DFT results

Pb₃SnTe₄ (space group #123), Te vacancy (V_Te), Wyckoff 1d, x = 0.5, y = 0.5, z = 0.5 / DD-RSH-CAM (remark: further charges may be stable) / transition level above valence band (+2/0) 0.25 eV / transition level below conduction band (+2/0) 0.21 eV
Ba3Sn2P4 (space group P21/c), Sn vacancy, site 4e at 0.35 0.62 0.41 / HSE06 hybrid DFT / transition level above valence band (-3/-4) 1.33 eV / transition level below conduction band (-3/-4) 0.02 eV
diamond (carbon), substitutional Ga impurity (Ga_C) / HSE06 hybrid DFT / transition level above valence band (+1/0) 0.14 eV / transition level below conduction band (+1/0) 5.16 eV / transition level above valence band (0/-1) 1.06 eV / transition level below conduction band (0/-1) 4.24 eV
YMo2SbO9 (space group C2/c), Cr on Mo's site, site 8f at 0.25 0.19 0.7 / HSE06 hybrid DFT / transition level above valence band (0/-1) 2.69 eV / transition level below conduction band (0/-1) 1.54 eV / transition level above valence band (-1/-2) 3.26 eV / transition level below conduction band (-1/-2) 0.97 eV